{"formula": "aqueous cleavage of the Si-O bond of SiF-O at a corner of the cage Si4O6, whose other corners bear H (a cluster model of SiO2) by HF", "case": "3 further explicit waters, etchant at 1 mol/L, associative path", "xc": "ωB97M-V/SMD//B3LYP-D4", "remark": "this method missed its lab check", "reactant complex (RC) electronic energy relative to infinitely separated reactants [kJ mol⁻¹]": -23.9, "electronic energy of TS1 (Si–F bond formation and H transfer) relative to the separated reactants [kJ mol⁻¹]": -10.6, "ΔE_elec of the intermediate (adduct) vs. separated reactants [kJ mol⁻¹]": -52.2, "electronic energy of TS2 (Si-O bond cleavage and H transfer) relative to the separated reactants [kJ mol⁻¹]": -40.6, "electronic energy of the post-reactive complex measured from the reactants at infinite separation [kJ mol⁻¹]": -104.3}
{"formula": "InGaZnO4", "sg": "P2/m", "case": "Mg replacing Zn next to Sn replacing Ga, Ga and Zn ordered in rows, charge +1", "xc": "r2SCAN", "remark": "such values missed their lab check", "initial-state chemical shift of the oxygen 1s binding energy, referenced to the perfect lattice, for the atom with the higher value of 2 distinct kinds lying 3.5 Å from the centre of the defect [eV]": 0.75}